First-principles data

Q: What does HSE06 hybrid DFT give for As₂La₈S₃Sb₃ (space group #12) (+1% uniaxial strain parallel to [001])?
A: The average DOS within approximately ±0.4 eV of the Fermi level is 0.302 states/eV per atom, the strain energy is 0.791 meV per atom and the axial stress under uniaxial loading (tensile positive) is 0.846 GPa.

Task: estimate the WC result for CGe₃Sn₈ (space group #156).
Answer: average DOS within approximately ±0.4 eV of the Fermi level 0.183 states/eV per atom

Task: estimate the HSE06 hybrid DFT result for AlMnNb (space group #194) (spin-polarized, FM).
Answer: average DOS within approximately ±0.4 eV of the Fermi level 0.440 states/eV per atom, spin polarization near E_F 18.66 % and highest spin moment of any atom 4.004 Bohr magnetons

Q: What does DFT-LDA give for Al₉NbTi₂ (space group #12) (+1% (001) biaxial strain)?
A: The average DOS within approximately ±0.4 eV of the Fermi level is 0.362 states/eV per atom.

Task: estimate the WC result for PbPtSr (space group #198).
Answer: average DOS within approximately ±0.4 eV of the Fermi level 0.505 states/eV per atom

In experiments on unstrained AlMn (τ, P4/mmm), the ordered moment is 1.94 μB (for Mn).
Task: estimate the DFT (PBEsol) result for AlMn (space group #123) (+1.2% (001) biaxial strain) (remark: not the ground state).
Answer: average DOS within approximately ±0.4 eV of the Fermi level 1.484 states/eV per atom, highest spin moment of any atom 1.660 Bohr magnetons, strain energy 2.135 meV per atom and mean in-plane stress σ_∥ (positive = tensile) 2.124 GPa

Task: estimate the DFT-LDA result for C₂₆H₁₂Br₄GaS₁₄ (space group #11) (-0.8% (001) biaxial strain).
Answer: average DOS within approximately ±0.4 eV of the Fermi level 0.054 states/eV per atom

Task: estimate the SCAN result for Al₁₁Ti₅ (space group #99) (+3.6% uniaxial deformation along [110], cell otherwise fixed).
Answer: average DOS within approximately ±0.4 eV of the Fermi level 0.455 states/eV per atom